When the (110) surface of ZnBr2 (I-42d) (8.2 Å film) is calculated with HSE12, the electron affinity χ is 3.3 eV. When the (101) surface of Rb4SSe (P4/mmm) (13.5 Å film) is calculated with PBEsol, the electron affinity χ is 1.2 eV. When the (100) surface of ScTaCo2Bi2 (Pmn21) (8.6 Å film) is calculated with HISS+SOC, the electron affinity χ is 3.7 eV. We ran optB88-vdW on the (010) surface plane of orthorhombic Sc$_{2}$In$_{2}$GaN$_{5}$ (scandium indium gallium nitride) (Immm) (t$_{film}$ = 9.1 Å) and found that its electron affinity χ is 3.7 eV. We ran r2SCAN on the (010) surface plane of monoclinic Ta$_{2}$VO$_{6}$ (tantalum vanadium oxide) (C2/m) (t$_{film}$ = 3.7 Å) and found that its electron affinity χ is 3.5 eV. As measured, In2O3 (Ia-3) has an electron affinity of 4.5 eV. When the (0001) surface plane of rh-diindium trioxide (t$_{film}$ = 7.3 Å) is calculated with WC, the electron affinity χ is 5.5 eV. We ran optPBE-vdW on the (100) surface plane of tetragonal Mg$_{2}$Cd$_{3}$Se$_{2}$Te$_{3}$ (I-4m2) (t$_{film}$ = 8.9 Å) and found that its electron affinity χ is 4.2 eV. When the (001) surface plane of triclinic CuCo$_{2}$As$_{2}$O$_{8}$ (P-1) (t$_{film}$ = 12.4 Å) is calculated with r2SCAN+rVV10, the electron affinity χ is 6.2 eV.